HSE06 hybrid DFT run on BaSrHfS₄ in Cmmm (remark: doubtful) finished: hole effective mass (harmonic mean over directions) = 0.813 m_e
MS1 run on YScPd₂Ga₂(11-20) in P-3m1, 8.8 Å thick film (remark: doubtful: it includes the strain energy of another functional's geometry) finished: surface energy = 1.62 J/m^2
HSE06 hybrid DFT run on Hf₄Zr₃C₃N₄ in Cm, P on the C site (site 2 of 3), site fraction 1/9 finished: average DOS within approximately ±0.4 eV of the Fermi level = 0.211 states/eV per atom
MS-PBEl run on FeAuSb₄(110) in P2/m, 6.3 Å thick film finished: average DOS within approximately ±0.2 eV of the Fermi level = 0.405 states/eV per atom
HSE06 hybrid DFT run on LiCu₂AgZrSe₄ in P-42m finished: mean atomic volume = 23.6 Å3/atom
rVV10 run on Zr₂S₃Te in C2/m, neutral Te monovacancy, 36-atom supercell, elemental reference states finished: E_f = 2.01 eV
PET-OMAD-S (machine-learned potential) run on ScRhGaAl₄ in P4/mmm, neutral Rh monovacancy, 28-atom supercell, elemental reference states finished: E_f = 3.45 eV
vdW-DF3-opt1 run on TaAlCo₂Cu₂ in Imm2 finished: average DOS within approximately ±0.4 eV of the Fermi level = 0.750 states/eV per atom
rVV10 run on Zr₂VS₄Te₂ in Cm, sheet, thickness of 2 layers finished: cleavage energy E_cl = 0.35 J/m^2
DFT (PBEsol) run on Zr₆C₅ in C2/m finished: compression modulus = 197 GPa
r2SCAN+rVV10 run on Ca2MgPd2 in Immm, (100) surface, 10.8 Å film (remark: doubtful: it includes the strain energy of another functional's geometry) finished: surface energy = 1.08 J/m^2
DFT (PBEsol) run on KCuS(001) in Pnma, 12.4 Å thick film finished: ionization potential (IP) = 3.84 eV
r2SCAN meta-GGA run on CaAg₅F₈ in I-4, Cu on the Ag site (4-fold site), site fraction 1/10 (remark: doubtful: it includes the strain energy of another functional's geometry) finished: energy of substitution = -1.44 eV
DFT (PBEsol) run on Co2Pd2Ni3 in R3m, (11-20) surface, 3.9 Å film finished: average DOS within approximately ±0.2 eV of the Fermi level = 1.564 states/eV per atom, largest local magnetic moment (spin contribution) = 2.058 μ_B
MS0 run on WTiMo₂Te₈ in P1, neutral Te monovacancy (site 2 of 8), 24 atoms per supercell finished: average DOS within approximately ±0.4 eV of the Fermi level = 0.197 states/eV per atom
MACE-MPA-0 (machine-learned potential) run on LaNiCu₂(001) in P-1, 18.0 Å thick film finished: surface energy = 0.79 J/m^2
r2SCAN meta-GGA run on CuCNS in P6₃mc, Nb on the Cu site, site fraction 1/8 finished: energy of substitution = 2.46 eV
DFT (PBEsol) run on Ge₇Sb in R3m (remark: doubtful: the k-mesh, or the interpolation on it, may be too coarse) finished: average DOS within approximately ±0.4 eV of the Fermi level = 0.542 states/eV per atom
BEEF-vdW run on B11 TiCu, Fe on the Cu site, site fraction 1/16 finished: average DOS within approximately ±0.4 eV of the Fermi level = 0.678 states/eV per atom, degree of spin polarisation around E_F = -4.77 %, total magnetization of the cell = 0.554 μ_B, largest local magnetic moment (spin contribution) = 0.765 μ_B
v2-sregTM run on HfZr₃Nb(010) in P-1, 21.0 Å thick film finished: work function Φ = 3.85 eV
HISS run on InBiTe(010) in Pnma, 8.9 Å thick film finished: CBM depth below vacuum = 4.35 eV
rMS-RPBEl run on Pt₅NiCu₆ in Immm finished: computed bandgap = 0.00 eV
HSE03 run on ScAu₄(001) in I4/m, 4.0 Å thick film finished: computed bandgap = 0.00 eV
DFT-LDA run on HfZrSe2Te2 in Pm, sheet, 2 layers (remark: doubtful) finished: work function Φ = 5.23 eV